Calculated properties

When a surface W atom (bonded to 10 W, and to Si of the adsorbate; level with the adsorbate-free surface's top heavy atom; one of 2 alike) beside the adsorbed product of the step SiH2* → SiH* + H* (earlier: SiH4 dissociates at its bond to H, then the fragment gives H to the face) on clean (110) surface of tungsten (coverage 0.88 per nm²) is calculated with r2SCAN on r2SCAN+rVV10 geometries (remark: the product may have lower forms), the W Bader charge (ground state) is -0.03 e, the Bader charge on core-ionised W, counting the hole's positive charge is -0.69 e and the max–min spread in initial-state W 4f7/2 chemical shifts among like atoms is 0.28 eV.